According to r2SCAN+rVV10, Pb2HgS2Br2 in C2/m, No. 12 has a ΘD (elastic) of 138.2 K.
According to r²SCAN, RbHg2AlTe4 in I222, No. 23 has a bulk modulus of 14 GPa.
According to HSE, W4NiGaS8 in F-43m has a volume per atom of 17.1 A^3/atom.
At the BEEF-vdW level, Cs2UO2I4 in C2/m, No. 12 shows a lowest q = 0 optical phonon frequency ν_opt (minus sign if imaginary) of 21.71 1/cm.
According to LDA, BiInSb2Te6 in C2, No. 5 (Imm2 order with 67% unlike pairs) has a theoretical E_gap of 0.00 eV.
According to r2SCAN+D3(BJ), Zr2Sn3Se10 in C2/m, No. 12 (+0.8% uniaxial strain along [010]) has an a-axis lattice constant of 14.01 Å, a b-axis lattice constant of 3.835 Å, a c-axis lattice parameter of 14.69 Å, a density of 5.594 g cm⁻³, a nearest-neighbor distance averaged over all atoms of 2.684 Å and a shortest Zr–X distance (X in the first shell) of 2.641 Å.
According to SevenNet-l3i5 (machine-learned potential), In2CS in I-42d, No. 122 has a volume per atom of 21.2 A^3/atom.
According to rev-vdW-DF2, Mo2TiS2Se4 in P-3m1 has a heat of formation of -0.80 eV per atom.
At the PET-MAD-S 1.6+D3(BJ) (machine-learned potential) level, ordered In0.125Ga0.875Se0.625S0.375 in P3m1, No. 156 shows a heat of formation of -0.73 eV per atom.
At the r²SCAN level, AgAu3In in P-1, No. 2 (remark: doubtful: it includes the strain energy of another functional's geometry) shows a heat of formation of -0.08 eV per atom.
According to MS-PBEl, Hf2B3 in Cmcm, No. 63 has a N(E) within ~0.2 eV of EF of 0.305 states/eV per atom.
At the GGA-PBEsol level, Ba3NiRu2Ir3As6 in F222, No. 22 (+1.2% biaxial strain in the (100) plane) shows a volume per atom of 21.0 A^3/atom.
At the r2SCAN+rVV10 level, ZnGaAlS4 in I-4, No. 82 (+2.4% biaxial strain in the (001) plane, other dimensions held) shows an orientationally averaged effective hole mass (harmonic average) of 0.679 mₑ.
According to r²SCAN, AuAgCu2In2 in P3m1, No. 156 has a N(E) within ~0.2 eV of EF of 0.222 states/eV per atom.
At the vdW-DF2 level, FeV2TeO5 in Cm, No. 8 shows a net magnetic moment μ of 0.41 μB/atom.
At the RPA@r2SCAN level, CsAgCdTe2 in I-4m2, No. 119 shows a heat of formation of -0.73 eV per atom.
According to rev-vdW-DF2, Ga3B5N6As2 in Pmm2, No. 25 has a density of 3.804 g cm⁻³, a nearest-neighbor distance averaged over all atoms of 1.625 Å, an a-axis lattice constant of 2.868 Å, a b-axis lattice constant of 6.387 Å, a c-axis lattice parameter of 11.85 Å and a mean first-shell distance at the Ga site of 1.800 Å.
According to optB88-vdW, Mn2CoZn in F-43m, No. 216 (remark: not the ground state) has a highest spin magnetic moment among all atomic sites of 3.224 μB.
According to optB88-vdW, ordered TaTe1.75S0.25 in Pm, No. 6 (+4.5% biaxial strain in the (001) plane, other dimensions held) has a N(E) within ~0.4 eV of EF of 0.595 states/eV per atom.
According to optPBE-vdW, AgInTeSe in Cc, No. 9 (P1 order with 67% unlike pairs) (remark: doubtful: it includes the strain energy of another functional's geometry) has a total energy with respect to the I212121-ordered phase of -4.309 meV/atom.
According to GGA-PBEsol, Cs2ScI5 in P4/mmm, No. 123 (-1.5% uniaxial strain along [001]) has a volume per atom of 47.3 A^3/atom.
According to r2SCAN+rVV10, TaWSi3C5 in P3m1, No. 156 has a theoretical E_gap of 0.00 eV.
At the GGA-PBEsol level, Sc4RuCo in P4/mmm, No. 123 (+1% biaxial strain in the (001) plane) shows a perpendicular strain ε⊥ along the (001) normal of -1.176 %.
At the GGA-PBEsol level, AuZn2Pd in P4/mmm, No. 123 shows a volume per atom of 14.5 A^3/atom.